With r2SCAN, we obtain for the scandium rhodium germanide Sc₆Rh₅Ge (Immm) a density of states at the Fermi level of 0.37 per eV per atom.
Calculations on ordered In₀.₅Al₀.₅F₂ (C2/c) with r2SCAN yield an energy separation between the two highest valence bands of 2.05 eV.